{"formula": "RbTl2BiF6", "sg": "P21/c, #14", "xc": "r²SCAN", "electron occupation of the 6s subshell per bismuth atom": 1.8, "occupied Bi 6s band center relative to the valence band maximum [eV]": -7.36, "electron occupation of the 6p subshell per bismuth atom": 1.0, "occupied Bi 6p band center relative to the valence band maximum [eV]": -4.02, "electron occupation of the 2p subshell per fluorine atom": 5.7, "occupied F 2p band center relative to the valence band maximum [eV]": -2.79}
{"formula": "Re3S4Br", "sg": "P21/c", "xc": "r²SCAN", "bulk modulus B [GPa]": 20}